r²SCAN predicts that hexagonal AgZn3 [P-6m2] has a reflectance (450 nm) of 73 %, a reflectance (550 nm) of 74 %, a reflectance (633 nm) of 73 % and a reflectance (650 nm) of 72 %. r2SCAN+rVV10 gives monoclinic KAg2Sb2 [C2/m] a reflectance (450 nm) of 39 %, a reflectance (550 nm) of 41 %, a reflectance (633 nm) of 40 % and a reflectance (650 nm) of 39 %. r²SCAN gives orthorhombic Fe5Ni [Cmmm] a reflectance (450 nm) of 53 %, a reflectance (550 nm) of 55 %, a reflectance (633 nm) of 57 % and a reflectance (650 nm) of 58 %. r²SCAN predicts that Pd5ZnAl2 [Pbam] has a reflectance (450 nm) of 56 %, a reflectance (550 nm) of 64 %, a reflectance (633 nm) of 67 % and a reflectance (650 nm) of 67 %. r²SCAN gives hexagonal HfNiSb [P-6m2] a reflectance (450 nm) of 47 %, a reflectance (550 nm) of 48 %, a reflectance (633 nm) of 43 % and a reflectance (650 nm) of 43 %. r2SCAN+rVV10 predicts that monoclinic SrRhBi [P2_1/c] has a reflectance (450 nm) of 41 %, a reflectance (550 nm) of 46 %, a reflectance (633 nm) of 49 % and a reflectance (650 nm) of 50 %. r²SCAN predicts that hexagonal CaAlGe [P6_3/mmc] has a reflectance (450 nm) of 50 %, a reflectance (550 nm) of 48 %, a reflectance (633 nm) of 51 % and a reflectance (650 nm) of 52 %. r²SCAN gives hexagonal Nb2VFe3 [P6_3/mmc] a reflectance (450 nm) of 55 %, a reflectance (550 nm) of 61 %, a reflectance (633 nm) of 62 % and a reflectance (650 nm) of 62 %. r²SCAN predicts that AgZn6Ga12 [R-3] has a reflectance (450 nm) of 81 %, a reflectance (550 nm) of 81 %, a reflectance (633 nm) of 82 % and a reflectance (650 nm) of 82 %. r²SCAN predicts that Au4InGaBi2 [P2/m] has a reflectance (450 nm) of 73 %, a reflectance (550 nm) of 73 %, a reflectance (633 nm) of 80 % and a reflectance (650 nm) of 81 %. r²SCAN predicts that orthorhombic Ag5Au6In [Immm] has a reflectance (450 nm) of 54 %, a reflectance (550 nm) of 76 %, a reflectance (633 nm) of 87 % and a reflectance (650 nm) of 88 %. r²SCAN predicts that trigonal Nb10Ge6C [P-31m] has a reflectance (450 nm) of 48 %, a reflectance (550 nm) of 52 %, a reflectance (633 nm) of 59 % and a reflectance (650 nm) of 59 %.